{"formula": "CuGa2AsTe2", "sg": "I-4m2", "xc": "r2SCAN+rVV10 and r2SCAN", "highest longitudinal piezoelectric constant e [C/m2]": 0.16, "maximum longitudinal piezoelectric strain constant [pC/N]": 1.9, "largest shear component of the piezoelectric strain tensor [pC/N]": 3.3, "abs(d_h) [pC/N]": 0.0, "longitudinal piezoelectric g constant maximised over direction [mV m/N]": 15.1, "highest electromechanical coupling constant K² (thickness mode) [%]": 0.2}
{"formula": "CaTeO3 (calcium tellurite)", "sg": "P2_1", "xc": "DFT (r2SCAN)", "highest longitudinal piezoelectric constant e [C/m2]": 0.15, "maximum longitudinal piezoelectric strain constant [pC/N]": 5.0, "largest shear component of the piezoelectric strain tensor [pC/N]": 10.2, "abs(d_h) [pC/N]": 0.1, "longitudinal piezoelectric g constant maximised over direction [mV m/N]": 60.5, "highest electromechanical coupling constant K² (thickness mode) [%]": 0.6}
{"formula": "Ag2MnS4Sn", "sg": "I-4", "xc": "r2SCAN and HSE06", "highest longitudinal piezoelectric constant e [C/m2]": 0.34, "maximum longitudinal piezoelectric strain constant [pC/N]": 8.8, "largest shear component of the piezoelectric strain tensor [pC/N]": 18.2, "abs(d_h) [pC/N]": 0.0, "longitudinal piezoelectric g constant maximised over direction [mV m/N]": 110, "highest electromechanical coupling constant K² (thickness mode) [%]": 1.8}
{"formula": "BaSrAuAs", "sg": "F-43m", "xc": "r2SCAN+rVV10 and r2SCAN", "highest longitudinal piezoelectric constant e [C/m2]": 0.12, "maximum longitudinal piezoelectric strain constant [pC/N]": 3.0, "largest shear component of the piezoelectric strain tensor [pC/N]": 5.2, "abs(d_h) [pC/N]": 0.0, "longitudinal piezoelectric g constant maximised over direction [mV m/N]": 11.1, "highest electromechanical coupling constant K² (thickness mode) [%]": 0.1}